Computed values

Mg<sub>2</sub>AgGaTe<sub>4</sub> in No. 121, Sn dopant on a Ga site, 1 out of 4 by HSE06 (remark: doubtful: it includes the strain energy of another functional's geometry) → energy of substitution 1.36 eV
La<sub>8</sub>SnBi<sub>4</sub>Te<sub>3</sub> in No. 166, Sb dopant on a Bi site (site 1 of 2), 1 out of 8 by LDA (remark: doubtful: it includes the strain energy of another functional's geometry) → energy of substitution -0.31 eV
AlB2-type HfB2 in P6/mmm, Te substituting for B, 1 in 16 by WC (remark: doubtful: it includes the strain energy of another functional's geometry) → energy of substitution 9.68 eV
Pd8Au3 in C2/m, Pt substituting for Au (next to 12 Pd), 1 in 9 by r2SCAN+rVV10+SOC (remark: doubtful: it includes the strain energy of another functional's geometry) → energy of substitution 0.22 eV
OsCl<sub>4</sub> in No. 65, Sb dopant on an Os site, 1 out of 6 by MACE-MPA-0 (machine-learned potential) (remark: doubtful: it includes the strain energy of another functional's geometry) → energy of substitution -1.53 eV
K<sub>2</sub>CaSnO<sub>4</sub> in No. 10, S dopant on an O site (next to 1 Ca and 2 Sn), 1 out of 16 by SevenNet-0 (machine-learned potential) → energy of substitution 2.40 eV
ε-TaN in No. 189, Cl dopant on a N site, 1 out of 18 by PET-MAD-S 1.6 (machine-learned potential) → energy of substitution 5.06 eV
Mo<sub>4</sub>Ni<sub>3</sub> in No. 65, Cr dopant on a Mo site (15-fold site), 1 out of 16 by r2SCAN → energy of substitution 0.15 eV
Rh<sub>3</sub>Ga<sub>2</sub>Al<sub>2</sub> in No. 166, Sn dopant on an Al site, 1 out of 8 by PBEsol → energy of substitution 1.17 eV
Pt<sub>2</sub>Al<sub>3</sub> in No. 164, In dopant on an Al site (6-fold site), 1 out of 27 by HSE06 (remark: doubtful: it includes the strain energy of another functional's geometry) → energy of substitution 1.48 eV
Sn<sub>2</sub>Ge<sub>3</sub>C in No. 156, B dopant on a C site, 1 out of 4 by PBEsol → energy of substitution -1.37 eV
Mo in No. 229, substitutional Ti dopant, 1 out of 32 by HSE06 (remark: doubtful) → energy of substitution -0.89 eV